Relaxed structures from a DFT study of interstitial O near the interface of amorphous Hf0.5Zr0.5O2 on amorphous SiO2

They can include metastable forms and reference structures, such as a clean host or a free molecule. Learned potentials proposed many of the starting structures, and made any amorphous part.

A periodic cell (Hf40O301Si70Zr40, charge +1, net moment 1 μB), relaxed in HSE06:
451
Lattice="11 11 0 -11 11 0 0 0 24.4819" pbc="T T T"
Hf -2.988 7.377 0.13
O -3.943 14.711 0.093
O 7.029 14.713 0.055
Hf -2.985 18.369 0.137
Si -2.991 13.395 0.204
Si 7.98 13.399 0.174
Zr -7.719 10.767 0.277
Zr 3.287 10.769 0.265
O 0.735 19.706 0.448
O 0.77 8.692 0.478
O 1.18 3.299 0.578
O 1.183 14.297 0.572
Hf -6.694 7.601 0.936
Hf 4.31 7.598 0.937
O 7.028 12.286 0.94
O -3.953 12.278 0.953
O -1.706 2.833 1.067
Zr -0.396 4.688 1.148
O -1.686 13.825 1.103
O -4.778 8.005 1.22
O 6.224 8.014 1.221
Zr -0.383 15.684 1.171
Hf -0.211 10.293 1.27
O -9.43 11.263 1.31
O 1.574 11.259 1.319
Hf -0.219 21.304 1.256
O -1.962 8.749 1.388
O -1.964 19.756 1.381
O -2.311 5.889 1.512
Zr -3.712 10.123 1.496
Zr 7.274 10.12 1.478
O -2.297 16.895 1.52
O -7.59 9.28 1.938
O 3.418 9.278 1.92
O -7.034 11.888 1.926
O 3.966 11.892 1.908
O -1.915 11.17 1.997
O 9.068 11.181 1.967
Zr -8.785 13.121 2.1
Zr 2.215 13.131 2.097
O 0.636 5.907 2.324
O 0.641 16.926 2.333
O 3.419 6.704 2.518
O -6.798 14.37 2.536
O 4.207 14.373 2.523
O 3.425 17.712 2.52
Hf -5.328 12.958 2.737
Hf 5.666 12.958 2.729
O 5.844 10.813 2.942
O 0.22 20.106 2.946
O 0.216 1.58 3.021
O 0.213 9.092 2.962
O -5.138 10.821 2.957
O 0.231 12.613 3.026
O -3.608 14.017 2.997
O 7.382 14.029 2.984
Hf -1.726 1.95 3.058
Hf -1.72 12.925 3.118
O -1.187 4.157 3.22
Hf -3.124 4.995 3.206
O -1.18 15.172 3.244
Hf -3.114 15.985 3.21
Hf 1.655 7.639 3.303
O -3.445 9.141 3.302
O 7.556 9.155 3.291
Hf 1.667 18.658 3.313
Zr -1.654 8.27 3.421
O 1.673 14.59 3.449
Zr -1.647 19.279 3.401
O 1.65 3.556 3.457
Zr 3.701 10.479 3.541
Zr -7.271 10.48 3.559
O -5.051 16.494 3.635
Zr 3.957 5.04 3.695
O -5.048 5.485 3.656
Zr 3.954 16.037 3.69
O -8.46 12.02 3.982
O 2.556 12.047 3.967
O -2.662 6.653 4.343
O 8.196 11.648 4.332
O -2.663 17.678 4.342
Zr 0.369 5.008 4.373
O -2.773 11.611 4.383
Zr 0.378 16.04 4.385
O -0.07 7.123 4.474
O -0.07 18.153 4.476
O -8.253 8.797 4.569
O 2.731 8.784 4.55
O 2.184 6 4.667
O -5.66 12.707 4.673
O 5.359 12.707 4.667
O 2.197 17.024 4.669
Zr -4.277 10.107 4.878
Zr 6.678 10.096 4.852
Hf 1.112 2.013 5.02
Hf 1.134 13.044 5.019
O -1.018 2.368 5.201
O 4.697 10.171 5.236
O -1 13.392 5.225
O -1.734 9.072 5.331
O -6.273 10.173 5.257
O -1.729 20.137 5.293
O 3.881 3.903 5.396
O 3.897 14.91 5.384
O -3.373 15.423 5.397
O -3.363 4.414 5.457
O -4.819 8.176 5.497
O 6.166 8.183 5.488
O 4.479 6.308 5.631
O 4.497 17.312 5.65
Zr -4.455 6.22 5.706
O 0.299 11.222 5.675
Zr -4.475 17.223 5.671
O -10.739 11.183 5.753
O 1.261 3.885 5.869
O 1.275 14.921 5.872
Zr 9.189 11.418 5.986
O -0.832 5.311 6.075
Zr -1.775 11.416 6.12
O -0.825 16.34 6.087
Hf -6.829 8.374 6.191
Hf 4.139 8.383 6.199
Zr -1.165 7.329 6.292
Zr -1.213 18.353 6.286
Hf -6.547 13.208 6.395
Hf 4.477 13.219 6.39
Zr -1.952 3.658 6.635
Hf 2.751 5.18 6.641
Zr -1.971 14.684 6.593
Hf 2.768 16.183 6.646
O -3.677 10.691 6.728
O 7.336 10.708 6.673
O -8.588 12.627 6.674
O 2.457 12.661 6.655
O -2.945 6.748 7.117
O -2.982 17.654 7.087
O 0.485 8.08 7.191
Zr -10.047 10.08 7.241
Zr 0.9 10.126 7.193
O 8.478 12.808 7.246
O -2.611 12.876 7.211
O 0.496 19.082 7.166
O 2.838 9.73 7.375
O -8.164 9.777 7.387
O 3.162 7.034 7.511
O 3.15 18.05 7.508
O -6.115 11.594 7.626
O 4.933 11.574 7.581
O -5.082 13.914 7.633
O 5.965 13.896 7.638
O -1.123 10.356 7.779
O 9.643 10.061 7.857
O -1.968 19.906 7.915
O 3.412 3.68 8.006
O -5.903 8.742 7.959
O 5.113 8.744 7.953
O 3.467 14.704 7.989
O 0.043 3.094 8.113
O 1.259 5.534 8.081
O 0.061 14.033 8.111
O 1.271 16.52 8.093
O -5.174 5.764 8.197
O -5.202 16.763 8.216
Zr -4.213 12.001 8.284
Zr 6.793 12.007 8.293
Zr 1.829 2.265 8.546
O -2.181 15.247 8.537
O -2.198 4.251 8.566
O -10.361 11.495 8.622
Zr 1.87 13.248 8.566
O 0.988 11.422 8.716
Hf 1.677 7.436 8.857
Hf 1.674 18.413 8.868
Hf -3.206 6.042 9.031
Hf -6.915 10.335 9.049
Hf 4.056 10.346 9.004
Hf -3.214 17.013 9.02
Zr -0.156 4.659 9.329
O -1.204 6.515 9.324
Hf -5.882 15.017 9.308
Hf 5.132 15.016 9.313
Zr -0.162 15.625 9.298
O -1.214 17.493 9.338
Hf -6.09 7.364 9.411
Hf 4.92 7.374 9.405
O 6.12 10.456 9.643
O -7.79 12.196 9.598
O 3.393 12.287 9.574
O 0.429 19.959 9.643
O -7.813 8.51 9.701
O 3.199 8.514 9.703
O 0.433 8.926 9.695
O -4.896 10.446 9.654
O -2.57 12.118 9.709
O 8.503 12.131 9.746
Zr -0.843 10.78 9.771
O -4.065 7.615 9.865
O 6.948 7.594 9.882
O 3.801 5.802 10.017
Zr 10.152 10.87 9.983
O 3.803 16.791 10.01
O -5.064 13.195 10.103
O 6.017 13.214 10.101
O -4.106 4.637 10.284
O -4.104 15.596 10.259
O 1.403 3.567 10.407
O 1.416 14.563 10.373
O 1.095 6.273 10.548
O 1.101 17.288 10.571
O -1.914 9.285 10.745
Hf -3.021 13.883 10.664
Hf 7.984 13.929 10.677
O 9.093 9.294 10.799
O -1.14 3.681 10.99
Zr -0.578 7.663 11
O -1.164 14.679 10.962
Zr -0.579 18.668 10.994
Zr -3.921 9.365 11.073
Zr 7.065 9.362 11.076
O -0.104 11.936 11.122
O -7.011 14.636 11.065
O 4.022 14.64 11.085
O -0.058 0.887 11.336
O 3.924 10.584 11.331
O -5.888 8.321 11.357
O 5.122 8.326 11.358
O -7.075 10.579 11.353
Hf 2.624 5.096 11.514
Hf -6.824 12.668 11.47
Hf 4.2 12.667 11.481
Hf 2.615 16.069 11.534
O -2.058 6.613 11.942
Hf 0.313 2.692 12.042
Hf 0.29 13.636 11.956
O -2.01 17.646 12.014
O 7.35 10.896 12.245
Si -6.803 9.294 12.295
Si 4.186 9.301 12.275
O -3.673 10.89 12.25
O 2.389 12.89 12.428
O -8.609 12.925 12.478
O -3.167 13.421 12.527
O 7.873 13.43 12.533
O 0.384 7.732 12.688
O 0.373 18.904 12.669
O -5.589 12.561 12.974
O 5.452 12.567 12.981
O 1.032 15.354 13.048
O 0.976 4.376 13.14
O 3.501 5.906 13.092
O -3.733 8.183 13.054
O 7.267 8.206 13.085
O -8.055 8.702 13.123
O 2.915 8.705 13.068
Si -4.028 12.185 13.14
Si 7.012 12.191 13.144
O 3.486 16.884 13.119
Si -2.624 7.002 13.379
Si -2.589 18.069 13.436
O -5.766 9.719 13.495
O 5.22 9.729 13.483
O 0.31 12.914 13.823
O 0.342 1.942 13.906
Si 1.83 12.422 13.914
O 1.921 10.848 14.034
Si -9.143 12.429 13.967
O -9.046 10.852 14.071
O -3.319 5.798 14.188
Si 0.05 7.551 14.247
Si -4.819 8.64 14.226
Si 6.171 8.675 14.245
Si 0.076 18.622 14.222
O -1.344 15.176 14.341
O -3.268 16.883 14.284
O -1.557 7.731 14.361
Si 2.271 9.351 14.426
O -1.524 18.822 14.402
O -1.365 4.169 14.526
Si 4.33 6.049 14.464
O -5.624 7.283 14.482
O 5.359 7.322 14.526
Si -8.682 9.362 14.482
Si 0.25 15.576 14.502
Si 4.33 17.025 14.483
Si 0.234 4.559 14.625
O -3.61 11.903 14.671
O 7.45 11.907 14.672
O -5.911 15.63 14.685
O 5.037 15.582 14.73
O 0.442 17.154 14.735
O 0.424 6.135 14.889
O 0.936 8.661 14.996
O -8.183 13.103 15.049
O 2.766 13.127 14.998
O 0.992 19.651 15.044
Si -2.572 15.768 15.238
Si -2.664 4.795 15.289
O -3.939 9.354 15.374
O 7.061 9.394 15.389
O 3.354 9.321 15.614
O -7.612 9.35 15.689
O 3.462 6.28 15.83
Si -3.393 10.838 15.842
Si 7.72 10.846 15.838
O -3.758 14.823 15.832
O 7.185 14.799 15.872
O 0.711 14.892 15.887
O 3.535 17.325 15.881
O 0.732 3.859 15.989
Si -5.371 14.933 16.049
Si 5.566 14.864 16.091
O 9.285 10.905 16.294
O -1.862 10.922 16.377
O 4.905 13.406 16.38
O -6.006 13.476 16.355
O -2.101 5.654 16.535
Si -7.535 12.993 16.52
Si 3.347 12.973 16.495
O -1.833 16.421 16.514
O 0.237 12.47 16.922
O 0.391 1.39 16.98
O 3.014 11.496 17.026
Si 3.366 9.937 17.104
O -4.29 11.227 17.118
O -7.737 11.52 17.112
Si -7.62 9.931 17.194
O 6.967 11.262 17.195
Si 0.854 13.965 17.198
Si 0.961 2.906 17.268
Si 4.16 6.183 17.296
O -5.92 15.84 17.293
O 5.024 15.751 17.35
Si 4.304 17.211 17.313
O 2.564 2.912 17.502
O -5.434 7.211 17.496
Si 10.065 11.621 17.534
O 2.452 13.912 17.468
O 5.204 7.376 17.616
Si -1.039 11.685 17.553
O 4.832 9.902 17.671
O -6.236 9.651 17.92
Si -2.047 5.742 18.137
O 2.435 9.042 18.065
O -8.68 9.134 18.115
Si -2.124 16.716 18.065
O -3.485 17.507 18.182
Si -4.846 10.314 18.306
Si 6.206 10.363 18.274
O -1.897 12.826 18.348
O 9.218 12.766 18.332
O 3.03 6.413 18.433
O 0.111 14.496 18.544
O 3.249 17.606 18.467
O 0.246 3.393 18.64
O -0.705 6.509 18.592
O -3.917 9.034 18.644
O -0.925 17.6 18.644
Si 6.4 7.496 18.695
O 6.991 9 18.664
O 10.386 10.521 18.682
O -0.633 10.615 18.698
O -2.202 4.279 18.772
O -3.252 6.55 18.762
Si -4.49 7.522 18.77
O -2.332 15.352 18.892
Si 2.621 7.837 19.135
Si -1.256 3.057 19.164
Si -1.348 14.119 19.167
Si 2.586 18.92 19.169
O -5.015 11.232 19.601
O 5.974 11.234 19.592
O 1.198 18.479 19.776
O 1.242 7.623 19.879
Si -0.297 7.231 19.974
Si -0.351 18.218 20.004
O 5.95 7.072 20.197
O -5.215 7.239 20.184
Si -1.098 10.208 20.197
Si 9.914 10.21 20.203
O 3.695 8.316 20.263
O -1.106 8.6 20.291
O -7.489 8.44 20.41
O -1.07 19.614 20.4
O 8.43 10.757 20.517
O -2.571 10.755 20.559
O -1.341 2.859 20.782
Si -3.983 11.487 20.798
Si 7.019 11.488 20.777
O -1.347 13.872 20.782
O -3.804 13.072 20.933
O 7.196 13.074 20.902
O -0.538 6.19 21.201
Si 4.753 7.518 21.196
Si -6.368 7.611 21.239
O 10.93 10.951 21.234
O -0.556 17.162 21.222
O -0.069 10.895 21.253
Si -2.66 2.847 21.727
O 3.96 6.26 21.828
Si -2.653 13.847 21.75
O 3.896 17.302 21.838
O -3.215 4.316 22.085
O -4.682 10.949 22.139
O 6.34 10.945 22.125
O -3.208 15.313 22.116
O 5.399 8.484 22.348
O -5.659 8.509 22.409
O 1.02 1.887 22.71
O 1.038 7.522 22.679
Si 0.443 11.334 22.709
Si -10.554 11.356 22.7
O 1.007 12.871 22.71
O 1.032 18.531 22.659
Si -0.347 6.621 22.751
O -5.8 15.208 22.821
O 5.188 15.248 22.772
Si -0.343 17.612 22.765
O 2.6 4.12 22.921
O 2.591 15.119 22.915
Si 3.886 5.14 23.009
O -9.264 10.297 23.031
O 1.741 10.287 23.047
Si 3.864 16.159 22.998
Si -4.907 9.74 23.145
Si 6.109 9.723 23.115
Si -4.319 4.639 23.233
O -2.452 13.068 23.177
O 8.525 13.064 23.154
O -1.583 7.485 23.261
Si -4.309 15.624 23.269
O -1.586 18.47 23.269
O -4.207 6.169 23.641
Si 1.606 8.68 23.61
Si 1.955 13.817 23.645
Si 1.59 19.693 23.594
Si 1.962 2.823 23.656
O -4.218 17.159 23.665
O -0.225 5.393 23.815
O -0.205 16.396 23.838
O -3.532 9.35 23.915
O 7.475 9.341 23.906
O -0.556 11.022 23.908
O 10.443 11.047 23.895
O -7.843 8.625 24.006
O 3.18 8.613 23.99
O -7.936 12.821 24.303
O 3.062 12.814 24.282
O 3.932 5.927 24.413
O -5.764 10.296 24.42
O 5.235 10.278 24.381
O 3.93 16.929 24.412

A periodic cell (Hf40O301Si70Zr40), relaxed in HSE06:
451
Lattice="11 11 0 -11 11 0 0 0 24.4819" pbc="T T T"
O -3.881 14.741 0.101
O 7.053 14.69 0.073
Hf -3.019 18.408 0.072
Hf -2.984 7.382 0.159
Zr 3.377 10.752 0.243
Si -2.996 13.371 0.191
Si 8.044 13.406 0.21
Zr -7.767 10.761 0.298
O 0.77 19.692 0.337
O 1.31 14.232 0.527
O 1.165 3.308 0.565
O 0.823 8.829 0.616
Hf -6.691 7.601 0.896
O -3.989 12.279 0.931
Hf 4.332 7.595 0.971
O 7.109 12.274 0.972
O -1.671 2.857 1.12
O -1.662 13.764 1.061
Zr -0.233 15.5 1.121
Zr -0.387 4.706 1.173
O -4.789 8.006 1.22
O 6.246 8.07 1.21
O -1.932 19.833 1.209
Hf -0.202 21.245 1.187
O 1.728 11.323 1.293
O -2.009 8.727 1.428
O -9.474 11.279 1.377
O -2.317 5.877 1.528
Zr -3.74 10.098 1.508
Zr 7.368 10.14 1.5
Hf -0.125 10.511 1.451
O -2.362 17.226 1.752
O -7.622 9.259 1.897
O 3.526 9.312 1.927
O -7.069 11.874 1.932
O 4.099 11.894 1.903
O -1.998 11.157 2.002
O 9.196 11.227 2.001
Zr 2.367 13.116 2.081
Zr -8.738 13.217 2.131
O 0.728 16.789 2.22
O 0.594 6.011 2.308
O 3.402 6.737 2.532
O -6.731 14.329 2.485
O 4.228 14.374 2.55
O 3.465 17.68 2.483
Hf -5.321 12.918 2.742
Hf 5.731 12.955 2.756
O 0.212 19.892 2.774
O -5.204 10.784 2.941
O 0.138 12.319 2.915
O 0.197 9.182 3.033
O 5.968 10.78 2.973
O -3.619 14.009 2.966
O 7.438 14.034 3.043
Hf -1.693 1.945 3.15
O 0.317 1.86 3.149
Hf -1.765 12.901 3.12
O -1.203 15.145 3.14
Zr -1.64 18.929 3.053
O 1.931 3.896 3.262
O -1.154 4.197 3.264
Hf -3.077 5.02 3.255
Hf 1.642 7.705 3.309
O 7.763 9.117 3.28
O -3.482 9.157 3.346
Hf -3.179 15.974 3.289
Hf 1.678 18.546 3.258
Zr -1.668 8.316 3.429
O 1.507 14.408 3.381
Zr -7.361 10.468 3.54
Zr 3.814 10.483 3.564
Zr 3.838 4.988 3.653
O -5 5.534 3.667
Zr 4.048 16.08 3.717
O -5.085 16.467 3.661
O 2.576 12.016 3.924
O -8.445 12.096 4.014
Zr 0.415 5.064 4.348
Zr 0.372 15.899 4.333
O -0.069 17.94 4.309
O -2.645 6.698 4.376
O -2.836 11.62 4.385
O 8.252 11.625 4.389
O -2.681 17.66 4.433
O -0.07 7.171 4.469
O -8.3 8.741 4.51
O 2.768 8.838 4.536
O 5.31 12.688 4.646
O 2.207 16.915 4.605
O 2.175 6.09 4.708
O -5.616 12.676 4.695
Zr 6.802 10.049 4.877
Zr -4.372 10.142 4.876
O -1.193 19.97 4.929
Hf 1.128 12.937 4.994
Hf 1.087 1.942 5.138
O -6.378 10.174 5.236
O -0.989 13.37 5.153
O -1.041 2.378 5.29
O 4.78 10.156 5.259
O 3.91 3.917 5.391
O -1.729 9.113 5.351
O 3.891 14.884 5.362
O -3.366 15.386 5.403
O -3.362 4.472 5.473
O 6.153 8.134 5.485
O -4.88 8.204 5.502
O 4.482 17.296 5.624
Zr -4.459 6.269 5.747
O 4.444 6.321 5.675
O 0.276 11.169 5.674
Zr -4.522 17.192 5.739
O 1.288 3.879 5.769
O 8.722 9.267 5.8
O -10.751 11.211 5.824
O 1.286 14.831 5.833
O -0.817 16.254 6.042
O -0.793 5.353 6.071
Zr -1.802 11.331 6.098
Zr -1.235 18.248 6.118
Hf -6.915 8.377 6.182
Hf 4.147 8.392 6.207
Zr 9.136 11.502 6.213
Zr -1.16 7.353 6.288
Hf -6.54 13.213 6.397
Hf 4.442 13.197 6.391
Zr -1.936 3.72 6.635
O 2.419 12.611 6.636
Zr -1.963 14.622 6.611
Hf 2.734 16.139 6.613
Hf 2.776 5.193 6.653
O -3.711 10.655 6.725
O 7.184 10.859 6.723
O -8.546 12.667 6.716
O -2.938 6.79 7.131
O -2.959 17.657 7.101
O 0.495 8.075 7.196
Zr 0.886 10.119 7.224
O -2.604 12.816 7.191
O 0.361 19.001 7.156
O 8.349 12.962 7.305
O -8.28 9.703 7.397
O 2.814 9.708 7.397
O 3.083 18.019 7.439
Zr 0.749 21.036 7.352
O 3.202 7.023 7.582
O -6.125 11.552 7.581
O 4.835 11.606 7.638
O 5.881 13.925 7.648
O -5.075 13.878 7.657
O -1.149 10.324 7.788
O -5.962 8.736 7.943
O 9.765 10.468 7.891
O 3.439 3.72 8.008
O 5.103 8.768 7.965
O 3.418 14.683 7.973
O 0.067 3.074 8.1
O 1.256 5.537 8.066
O 0.019 14.023 8.094
O 1.243 16.479 8.074
O -5.17 5.798 8.17
O -5.198 16.753 8.183
Zr -4.24 11.968 8.283
Zr 6.722 12.052 8.338
O -2.206 15.229 8.53
Zr 1.849 2.234 8.611
O -2.163 4.303 8.571
Zr 1.839 13.249 8.557
O 0.942 11.432 8.724
O -10.067 11.44 8.81
Hf 1.641 18.391 8.816
Hf 1.669 7.433 8.864
Hf -3.201 6.064 9.037
Hf -7.012 10.332 8.997
Hf 4.021 10.346 9.038
Hf -3.217 17.02 9.016
Zr -0.146 4.658 9.322
O -1.195 6.532 9.337
Hf -5.891 15.006 9.329
Hf 5.102 15.041 9.309
Zr -0.186 15.617 9.301
Hf -6.1 7.381 9.416
Hf 4.898 7.37 9.388
O -1.235 17.46 9.385
O -7.628 12.277 9.591
O 3.317 12.283 9.609
O 0.4 19.923 9.586
O -7.838 8.472 9.697
O 3.183 8.505 9.733
O 0.426 8.934 9.698
O -4.955 10.438 9.655
O 6.067 10.474 9.679
O -2.587 12.101 9.704
Zr -0.875 10.782 9.777
O 8.413 12.177 9.771
O -4.074 7.631 9.87
O 6.929 7.607 9.857
Zr 10.079 10.863 9.861
O 3.825 5.783 10.046
O 3.807 16.782 9.981
O -5.037 13.202 10.132
O 5.952 13.252 10.132
O -4.124 4.653 10.258
O -4.109 15.607 10.261
O 1.406 3.564 10.408
O 1.393 14.555 10.361
O 1.1 6.268 10.549
O 1.098 17.287 10.549
O -1.936 9.278 10.743
O 9.066 9.292 10.75
Hf -3.037 13.881 10.655
Hf 7.978 13.951 10.691
O -1.152 3.717 10.994
Zr -0.584 7.671 11.002
O -1.171 14.673 10.96
Zr -0.588 18.682 10.974
Zr -3.951 9.381 11.065
Zr 7.045 9.368 11.068
O -0.135 11.92 11.147
O -7.004 14.629 11.106
O 3.983 14.655 11.09
O -0.148 0.955 11.245
O -5.905 8.319 11.365
O 5.112 8.329 11.362
O -7.134 10.569 11.353
O 3.897 10.591 11.351
Hf 2.623 5.085 11.532
Hf -6.803 12.654 11.485
Hf 4.186 12.682 11.478
Hf 2.592 16.08 11.521
Hf 0.291 2.669 12.019
O -2.058 6.617 11.957
Hf 0.278 13.627 11.953
O -2.017 17.658 12.012
Si -6.831 9.293 12.29
Si 4.176 9.303 12.281
O -3.662 10.892 12.253
O 7.339 10.892 12.253
O 2.368 12.891 12.435
O -8.616 12.899 12.463
O -3.15 13.425 12.525
O 7.843 13.444 12.543
O 0.384 7.742 12.691
O 0.363 18.909 12.66
O -5.566 12.553 12.999
O 5.431 12.561 12.988
O 1.02 15.357 13.038
O 0.992 4.374 13.134
O 3.491 5.922 13.104
O -3.738 8.191 13.055
O 7.256 8.209 13.082
O -8.065 8.687 13.136
O 2.909 8.71 13.086
Si -4.003 12.188 13.145
Si 6.993 12.192 13.14
O 3.475 16.886 13.107
Si -2.624 7.018 13.388
Si -2.597 18.077 13.43
O -5.781 9.725 13.483
O 5.208 9.731 13.491
O 0.296 12.928 13.834
O 0.334 1.931 13.893
Si 1.814 12.426 13.919
Si -9.151 12.42 13.951
O -9.058 10.843 14.081
O 1.893 10.851 14.053
O -3.312 5.819 14.216
Si 0.05 7.555 14.247
Si -4.831 8.65 14.216
Si 6.166 8.68 14.244
Si 0.065 18.621 14.21
O -1.357 15.176 14.338
O -3.276 16.889 14.28
O -1.556 7.752 14.367
Si 2.264 9.358 14.439
O -1.533 18.826 14.401
O -1.366 4.166 14.507
Si 4.322 6.063 14.472
O -5.635 7.29 14.469
O 5.356 7.33 14.543
Si -8.695 9.353 14.486
Si 0.238 15.573 14.49
Si 4.323 17.029 14.466
Si 0.236 4.557 14.604
O -3.559 11.905 14.672
O 7.437 11.916 14.669
O -5.921 15.642 14.69
O 5.039 15.589 14.719
O 0.428 17.151 14.724
O 0.412 6.133 14.881
O 0.938 8.652 15.012
O -8.188 13.094 15.035
O 2.755 13.127 15.003
O 0.98 19.641 15.047
Si -2.582 15.775 15.232
Si -2.651 4.794 15.29
O -3.955 9.363 15.37
O 7.062 9.397 15.386
O 3.348 9.339 15.629
O -7.624 9.342 15.695
O 3.454 6.292 15.84
Si -3.388 10.836 15.847
Si 7.718 10.851 15.825
O -3.767 14.832 15.833
O 7.186 14.807 15.871
O 0.698 14.893 15.881
O 3.53 17.325 15.868
O 0.727 3.857 15.974
Si -5.379 14.943 16.049
Si 5.566 14.872 16.08
O 9.283 10.92 16.279
O -6.012 13.484 16.348
O -1.867 10.894 16.422
O 4.898 13.417 16.378
O -2.058 5.619 16.547
Si -7.539 12.993 16.504
Si 3.34 12.984 16.498
O -1.843 16.428 16.509
O 0.227 12.47 16.931
O 0.392 1.39 16.977
O 3.011 11.511 17.046
Si 3.361 9.951 17.118
O -4.308 11.243 17.105
O -7.729 11.522 17.108
Si -7.623 9.933 17.195
O 6.97 11.263 17.185
Si 0.842 13.97 17.193
Si 0.96 2.909 17.253
Si 4.152 6.191 17.304
O -5.925 15.848 17.298
O 5.026 15.759 17.34
Si 4.311 17.22 17.293
O 2.562 2.913 17.487
O -5.42 7.215 17.457
Si 10.065 11.619 17.526
O 2.44 13.924 17.467
O 5.192 7.385 17.634
Si -1.043 11.685 17.577
O 4.827 9.919 17.691
O -6.237 9.643 17.915
Si -2.026 5.731 18.148
O -8.682 9.147 18.126
O 2.435 9.053 18.082
Si -2.132 16.727 18.059
O -3.486 17.531 18.176
Si -4.848 10.316 18.289
Si 6.208 10.381 18.274
O -1.915 12.836 18.341
O 3.018 6.419 18.44
O 9.234 12.76 18.351
O 0.095 14.505 18.537
O 3.268 17.623 18.454
O 0.252 3.4 18.628
O -0.693 6.5 18.625
O -3.898 9.043 18.596
O -0.927 17.603 18.637
O -3.243 6.553 18.729
Si -4.474 7.532 18.729
Si 6.394 7.506 18.705
O 6.976 9.015 18.687
O 10.379 10.493 18.651
O -2.195 4.277 18.805
O -0.616 10.655 18.754
O -2.346 15.364 18.888
Si 2.621 7.844 19.147
Si -1.238 3.055 19.177
Si -1.364 14.128 19.159
Si 2.593 18.924 19.166
O -5.025 11.211 19.599
O 6.003 11.292 19.57
O 1.206 18.46 19.762
O 1.248 7.643 19.908
Si -0.29 7.24 19.999
Si -0.341 18.202 20
O -5.203 7.267 20.141
O 5.956 7.066 20.206
Si -1.103 10.215 20.239
Si 9.927 10.198 20.18
O 3.705 8.308 20.271
O -1.111 8.606 20.296
O -7.491 8.437 20.416
O -1.05 19.604 20.406
O 8.447 10.751 20.503
O -2.588 10.75 20.57
O -1.295 2.861 20.797
Si -4.001 11.483 20.798
Si 7.049 11.508 20.761
O -1.361 13.872 20.773
O -3.821 13.071 20.901
O 7.251 13.086 20.927
O -0.509 6.215 21.238
Si 4.758 7.511 21.207
Si -6.342 7.616 21.217
O 10.954 10.959 21.182
O -0.545 17.124 21.201
O -0.109 10.873 21.342
Si -2.674 13.838 21.732
Si -2.604 2.852 21.758
O 3.979 6.249 21.846
O 3.95 17.285 21.8
O -3.157 4.321 22.12
O -4.7 10.965 22.145
O 6.345 10.951 22.086
O -3.226 15.306 22.098
O 5.4 8.492 22.346
O -5.628 8.506 22.384
O 1.07 18.455 22.616
O 1.036 1.88 22.687
Si -10.53 11.347 22.654
O 1.086 12.851 22.677
Si -0.357 6.644 22.793
O 1.021 7.549 22.802
Si 0.469 11.334 22.769
O 5.238 15.234 22.761
Si -0.31 17.541 22.753
O 2.603 4.118 22.931
O 2.652 15.099 22.859
O -5.802 15.184 22.853
Si 3.891 5.132 23.034
O -9.239 10.284 22.963
Si 3.916 16.15 22.964
Si -4.922 9.75 23.148
Si 6.135 9.735 23.084
O 1.763 10.282 23.077
O -2.488 13.046 23.15
O 8.589 13.073 23.185
Si -4.279 4.628 23.256
O -1.6 7.511 23.27
Si -4.306 15.612 23.27
O -1.553 18.384 23.271
Si 1.632 19.663 23.499
Si 2.078 13.769 23.583
Si 1.951 2.82 23.659
O -4.199 6.156 23.671
Si 1.598 8.713 23.719
O -4.231 17.151 23.652
O -0.257 5.399 23.834
O 7.508 9.338 23.838
O 10.463 11.021 23.84
O -0.192 16.306 23.817
O -7.813 8.606 23.939
O -3.552 9.359 23.925
O 3.195 8.608 24.032
O -0.481 11.119 24.025
O 3.208 12.792 24.2
O -7.957 12.818 24.321
O 3.947 5.921 24.435
O -5.812 10.291 24.405
O 5.304 10.313 24.357
O 3.944 16.918 24.377
